First-principles data

cristobalite-like GeSe2 [I-42d, No. 122], Te atom occupying a Se lattice site (Te_{Se}) | HSE06 hybrid DFT (remark: a charge may not be stable) | lowest stable charge -2 e